First-principles data

| Formula | Space group | Case | Functional | Remark | Result |
|---|---|---|---|---|---|
| molybdenum | Im-3m, No. 229 | Ru_Mo at a ⟨100⟩-type edge dislocation, Burgers vector ⟨100⟩, line along ⟨011⟩, glide plane (011), one defect per 8.9 Å of line | PBEsol | - | nearest-neighbor distance of Ru in the bulk 2.73 angstrom; net charge on the ruthenium atom from Löwdin population analysis, in the bulk 0.14 e |
| interstitially incorporated Ru in amorphous Y2O3 | - | charge 0, mean over cells' lowest sites | r2SCAN | this method missed its lab check; a learned potential made the glass | nearest-neighbor distance of Ru 2.08 angstrom |